LaLuAl2O6 (space group P-3m1), at a pressure of 15 GPa | DFT-HSE06 | change in cell volume: -7.144 %
Mg4Hg2STe5 (space group P3m1), at a pressure of 3 GPa | DFT-r2SCAN | change in cell volume: -5.062 %
Zr3Pd4In2 (space group P-3m1), at a pressure of 6 GPa | DFT-r2SCAN | change in cell volume: -3.993 %
Pb2BiTaO6 (space group P4/mmm), at a pressure of 4 GPa | DFT-r2SCAN | change in cell volume: -2.932 %
CdPbSeTe (space group P4/nmm), at a pressure of 1 GPa | DFT-r2SCAN | change in cell volume: -2.171 %
Ir3Co4Rh (space group P4mm), at a pressure of 1.5 GPa | DFT-r2SCAN | change in cell volume: -0.543 %
carbon dioxide (space group Pbcn), at a pressure of 3 GPa | HSE06+D3 (remark: doubtful: two programs disagree under rVV10) | change in cell volume: -19.66 %
Cd5HgS5Te (space group P3m1), at a pressure of 2 GPa | DFT-r2SCAN | change in cell volume: -3.305 %
Li2TiF6 (space group P42/mnm), at 9 GPa | DFT-PBEsol | change in cell volume: -11.31 %
Ga3Al5PAs7 (space group R3m), at a pressure of 1.5 GPa | DFT-HSE06 | change in cell volume: -1.868 %
Ca4MgTe5 (space group R-3m), at a pressure of 3 GPa | DFT-HSE06 | change in cell volume: -6.171 %
HfV2SiC4 (space group P3m1), at a pressure of 4 GPa | DFT-r2SCAN | change in cell volume: -2.063 %
tetragonal yttrium niobate (space group I4_1/a), at a pressure of 2 GPa | DFT-r2SCAN | change in cell volume: -1.385 %
GeTiSe3 (space group R-3), at 1.5 GPa | r2SCAN+D3(BJ) | change in cell volume: -3.900 %
Sn4SSeTe2 (space group Cmmm), at a pressure of 4 GPa | DFT-r2SCAN | change in cell volume: -6.870 %
Ti2Nb3Ru5 (space group P4/mmm), at a pressure of 10 GPa | DFT-r2SCAN | change in cell volume: -3.751 %
MgCd2Hg2S5 (space group R3m), at a pressure of 8 GPa | DFT-r2SCAN | change in cell volume: -10.04 %
In6AlP3As4 (space group R3m), at 2 GPa | DFT-r2SCAN | change in cell volume: -2.445 %
Ti2S3Te (space group P3m1), at a pressure of 4 GPa | r2SCAN+D3(BJ) | change in cell volume: -8.094 %
Ga4Al3As7 (space group R3), at a pressure of 2 GPa | DFT-HSE06 | change in cell volume: -2.555 %
SrAuAl2Ge (space group I4mm), at a pressure of 0.5 GPa | DFT-r2SCAN | change in cell volume: -0.645 %
Mo2IrO6 (space group P-3m1), at a pressure of 7.5 GPa | DFT-r2SCAN (remark: not the ground state) | change in cell volume: -2.380 %
Be2SnPbAs4 (space group I-4), at 2 GPa | DFT-HSE06 | change in cell volume: -2.817 %
Hf2Pt2S3Se5 (space group P3m1), at a pressure of 4 GPa | r2SCAN+D3(BJ) | change in cell volume: -8.441 %